Computed values

InGaSb₂ in P3m1, no. 156, 3 GPa
functional: DFT-PBEsol
computed band gap Eg: 0.00 eV
experimental value: Ga0.5In0.5Sb (alloy, F-43m) at ambient pressure: band gap = 0.43 eV

Pt₃PdGe₂Si₂ in Pm, no. 6, constrained to the Pt₃NiGe₂Si₂ lattice
functional: DFT-PBEsol
N(E) within ~0.2 eV of EF: 0.227 states/eV per atom